DFT results

crystal & space group & method & reflection dip wavelength λ_dip [nm] & reflectance at the local minimum of the reflection spectrum [%] \\
\hline
Au1 Bi3 Sr1 & Pmn21, No. 31 & r2SCAN+rVV10 & 410 & 48 \\